Calculations on monoclinic InCu3Se2 (C2/m) with DFT-HSE06 (remark: doubtful) yield a mean electron mass of 0.35 electron masses. With rev-vdW-DF2, we obtain for hexagonal Bi2Si3S9 (P6_3/m) a mean electron mass of 0.99 electron masses. Calculations on tetragonal strontium lanthanum gallate (I4mm) (using the SrLaAlO4 cell parameters) with TPSS yield a mean electron mass of 0.61 electron masses. Calculations on K2PdHg2Cl8 (C2/m) with DFT-PBEsol (remark: doubtful) yield a mean electron mass of 1.48 electron masses. With DFT-r2SCAN, we obtain for trigonal Rb2Li4UO6 (P-3m1) (remark: doubtful) a mean electron mass of 8.32 electron masses. With DFT-PBEsol, we obtain for AgGa3AsPSe2 (P2) (P2 order) (remark: doubtful: the gap is so narrow that the bands may be inverted) a mean electron mass of 0.04 electron masses. Calculations on monoclinic Na4MgSi2Se6 (C2) (uniaxial [100] strain of -3%, laterally clamped) with DFT-r2SCAN yield a mean electron mass of 0.73 electron masses. Calculations on triclinic C6H10Cl4N4Pt (P-1) with HISS yield a mean electron mass of 2.35 electron masses. With SCAN, we obtain for monoclinic ordered In0.5Al0.5S (Cm) a mean electron mass of 0.27 electron masses. Calculations on monoclinic TiSnPt2S8 (C2/m) with DFT-r2SCAN yield a mean electron mass of 0.40 electron masses. Calculations on Ca2Al2Te5 (P-3m1) with rev-vdW-DF2 yield a mean electron mass of 0.14 electron masses. Calculations on monoclinic silicon diselenide (P2_1/c) (using the SiS2 cell parameters) with DFT-r2SCAN yield a mean electron mass of 0.65 electron masses. Calculations on Sc2C3N6 (R-3c) with DFT-r2SCAN yield a mean electron mass of 1.53 electron masses. Calculations on monoclinic Y3ScBi4O12 (Pm) with rev-vdW-DF2 yield a mean electron mass of 0.96 electron masses. Calculations on monoclinic In3Ga4P6As (Cm) ((100) plane strained biaxially by -0.75%) with DFT-r2SCAN yield a mean electron mass of 0.10 electron masses. With mBJ, we obtain for rhombohedral MgScInSiO6 (R3) (using the MgAlInSiO6 cell parameters) a mean electron mass of 0.55 electron masses.